We ran r²SCAN on Na4MgGe2Se6 (C2) and found that its Ge–Se nearest-neighbor distance is 2.35 angstrom, its Mg–Se nearest-neighbor distance is 2.77 angstrom and its Na–Se nearest-neighbor distance is 2.94 angstrom.